Calculated properties

r²SCAN run on Ra2LaBiO6 (space group C2/m) finished: D_calc = 8.45 g/cm^3, E_hull (compound itself excluded from the hull) = -100 meV atom⁻¹, energy of cohesion = 5.17 eV per atom